Compound	Symmetry	Case	Method	Remark	Result
O–O-preserving pathway for Zr–N cleavage by H₂O₂(aq) in a Zr(OH)₃-NHZr(OH)₃ cluster representing the oxidized surface of zirconium nitride	-	with 3 extra explicit water molecules and 1 M etchant, route where the new group first attaches to the metal	PBE0-D3(BJ)/SMD//B3LYP-D4	this method missed its lab check; includes the metal's uptake of water; the metal may hold too few waters; forms with a further bridge, which can be much lower, were left out	Gibbs energy of the second transition state relative to the separated reactants (H transfer, 25 °C) -109.7 kJ/mol
P diffusion along the coherent interface of Rh(111) with Ru(0001)	-	1:1 interface supercell, azimuthal rotation 0°, misfit strain of -0.6% and -0.6% taken up by Ru	r2SCAN	this method missed its lab check; an idealized interface	migration barrier of the pair of substitutional P and a vacancy on Rh sites (along [-101]) 0.62 eV; migration barrier of the pair of substitutional P and a vacancy on Rh sites (along [1-21]) 0.62 eV; migration barrier of the P interstitial or interstitialcy (along [-101]) 1.99 eV; migration barrier of the P interstitial or interstitialcy (along [1-21]) 1.99 eV
uncoated θ-TaN(0001) whose outermost layer is Ta	-	ordered monolayer of the thiol C6H6S (R-SH → RS* + ½ H2, R = phenyl)	optB88-vdW on rev-vdW-DF2 geometries	not checked against measurements; the uncoated surface has a lower, rebuilt form; a small difference, which magnifies errors; at one density or more, a ring has leant over, and binds through its carbons	reaction energy per added molecule (on going from 3.36 to 3.84 per nm², negative if favourable) -2.5 eV; reaction energy per added molecule (on going from 3.84 to 4.48 per nm², negative if favourable) -0.5 eV
bare Mo(110)	-	C atom (in C14H20HfO; bonded to 2 C and Hf, and to Mo of the surface) of reacted Hf(MeCp)2Me(OMe) (rearranged), coverage 0.65 per nm²	r2SCAN on r2SCAN+rVV10 geometries	other products may be lower	Bader charge of C (ground state) -0.53 e; Bader charge of C (with the core hole, counting its charge) -1.26 e; adsorbate's gain of Bader electrons with the core hole (which overstates the charge transfer) 0.90
amorphous In-Ga-Zn oxide (In:Ga:Zn = 3:2:1)	-	O atom (neighbours Zn at 1.99 Å (which has 4 O), In at 2.16 Å (5 O), In at 2.17 Å (6 O), In at 2.46 Å (3 O); 2.4 Å from the defect) at an O vacancy (charge 0; the missing O was bonded to 3 In and 1 Ga; nearest metals In at 1.4 Å, Ga at 2.1 Å, In at 2.3 Å, In at 2.6 Å and Zn at 3.3 Å)	r2SCAN with a full core hole	such values missed their lab check; a learned potential made the glass; it may ionize in a larger cell	shift of the onset of the O K-edge absorption (relative to the same atom without the defect) -0.06 eV; shift of the centroid of the O K-edge absorption (relative to the same atom without the defect) -0.17 eV
IGZO	P2/m, #10	Os atom occupying a Ga lattice site (Os_Ga), spin-3/2 centre with charge 0 and pseudo-Cs symmetry, Ga/Zn row-ordered structure	r2SCAN on HSE06 geometries	-	net spin on all the Ga atoms 0.04 electrons; net spin on all the In atoms 0.01 electrons; net spin on all the O atoms 0.74 electrons; net spin on all the Os atoms 2.12 electrons; net spin on all the Zn atoms 0.09 electrons
reaction Ir(EtCp)(chd)* → Ir(cyclo[CH2CHCHCHCHCH])(EtCp)* + H* on Ir(111) precovered with 3.7 NH per nm²	-	1.61 nm² cell, chd: 1,3-cyclohexadiene	harmonic transition-state theory on r2SCAN+rVV10//rev-vdW-DF2	the same calculation in rev-vdW-DF2 missed its lab check on clean surfaces' barriers; the layer has a lower arrangement that the search missed; the search may have missed a lower arrangement of the layer; may be too fast, as any rise to the separated fragments isn't counted	log10 of the forward rate constant in s⁻¹ (200 °C) 4.4; log10 of the forward rate constant in s⁻¹ (300 °C) 5.9; log10 of the forward rate constant in s⁻¹ (400 °C) 7.0
amorphous indium gallium oxide with an atomic In:Ga ratio of 1:5	-	O atom (bonded to 2 In and 1 Ga; 3.76 Å from the defect) at interstitial H (charge +1; as a hydroxyl; nearest metals Ga at 2.4 Å, Ga at 2.5 Å, Ga at 2.6 Å, In at 2.8 Å and Ga at 2.8 Å)	r2SCAN	not checked against measurements; a learned potential made the glass; without the cell's charged background, about 0.2 eV higher per unit of positive charge; with the core hole its sign may differ	initial-state O 1s binding-energy shift (relative to its element's mean in the defect-free film) 0.17 eV; initial-state O 1s binding-energy shift (relative to the same atom without the defect) 0.17 eV
decomposition of SiH₃Br* to SiH₃* and Br* on the Sc/Si-terminated (010) surface of ScSi indexed with c < a < b	-	-	optB88-vdW//rev-vdW-DF2	the same calculation in rev-vdW-DF2 missed its lab check; the saddle has no imaginary mode on a rigid slab; it probably has a faster way to split; the saddle is mainly another motion than the bond's breaking	activation barrier from the adsorbed reactant 0.01 eV; energy of the transition state relative to the gas-phase reactant -1.73 eV
amorphous 2:1:1 indium-gallium-zinc oxide	-	O atom (bonded to 2 In and 1 Ga; 3.79 Å from the defect) at interstitial H (charge -1; as a hydroxyl; nearest metals Zn at 2.4 Å, Zn at 2.4 Å, Ga at 2.8 Å, In at 2.9 Å and Ga at 3.0 Å)	HSE06 on r2SCAN geometries	such values missed their lab check; a learned potential made the glass; it may ionize in a larger cell; metals trap two of the electrons, and in HSE06 such forms are almost never as stable as charge +1	quadrupole coupling C_Q of ¹⁷O 5.49 MHz
hexagonal boron nitride	-	O–B complex (O_N–B_N), at the measured lattice, charge 0, spin 1/2, about C1 symmetry, nucleus: B with 2 N at 1.45 Å and 1 B at 1.58 Å, 1.58 Å from the atom with the most spin	HSE06	-	quadrupole coupling eQVzz/h of ¹¹B 4.46 MHz; field-gradient asymmetry η 0.53; net spin on the atom (in its Voronoi cell) 0.073 electrons; net s spin on the atom (in its PAW sphere) -0.002 electrons; net p spin on the atom (in its PAW sphere) 0.024 electrons
otherwise Cl-terminated Ge(001)-(2×1)	-	reaction GeCl2(g) → GeCl2* (addition to dangling bonds; the Ge atom bridges the two sites) at the two atoms of one dimer (bare Ge and bare Ge), 2.56 nm² surface cell	HSE06-D3(BJ)//r2SCAN+rVV10	not checked against measurements	reaction energy (from the separated reactants to the product) -1.25 eV